ωB97X-D3(BJ) gives gaseous In(NH2) (name: amidoindium) an interatomic distance d(In-N) of 2.069 Å. PBE0-D3(BJ) gives gaseous In(triaz)3 (triaz: 1,3-diisopropyltriazenido) an In-N bond length (central atom to ligand) of 2.260 Å, a central In atomic charge from intrinsic atomic orbitals of 0.76 e and a q(In) of the central atom from Bader analysis of 1.76 e. B3LYP-D4/C-PCM gives the second transition state in the aqueous cleavage of the In-N bond of [In(OH)3-NH2]⁻ (a cluster model of InN in an alkali) by HCl (3 further explicit waters, etchant at 1 mol/L, its parts already together, a path on which the metal first binds the new group; at this point: In-N breaks) an In–N distance to the leaving group of 3.135 Å and an abs(ν$_{imag}$) of 126 cm⁻¹. ωB97X-D3(BJ) predicts that gaseous In(NH2)3⁻ (doublet, anion of: triamidoindium) has a distance between the central In atom and a coordinating N atom of 2.135 Å and a N–In–N valence angle of 106 degrees.